Crystal; Case; Theory; Zr–O distance to the leaving group [Å]
intermediate IM2 in the attack of HF on ZrF₃-OZr(OH)₃ (a molecular model of ZrO₂) leading to Zr–O cleavage in water; "3 further explicit waters, etchant at 1 mol/L, a path on which the metal first binds the new group; at this point: with the bond whole and a new group other than water on the metal"; B3LYP-D4/C-PCM; 2.161